Computed values

At the DFT (LDA) level, Mn5Ni (Amm2) (remark: doubtful: it includes the strain energy of another functional's geometry) shows an E_f of 0.0 eV per atom.
According to DFT (r2SCAN), MoReIrGe (F-43m) has an E_f of 0.3 eV per atom.
According to PET-MAD-S 1.6 (machine-learned potential), MgScPt2Ga2 (P-3m1) has an E_f of -0.9 eV per atom.
According to MACE-MPA-0 (machine-learned potential), ZnIn2SnO6 (R3) has an E_f of -1.7 eV per atom.